DFT results

Calculations on NaCl-type GaN with r²SCAN yield a harmonic average of the effective mass of holes over crystal directions of 0.646 m₀. When GaN (zincblende, wurtzite) is measured, the hole mass is 0.6 m_e (300 K).
Calculations on HfSiO4 (Cmmm) with LDA yield a theoretical band gap of 1.71 eV. When HfSiO4 (amorphous) is measured, the band gap is 6.0 eV.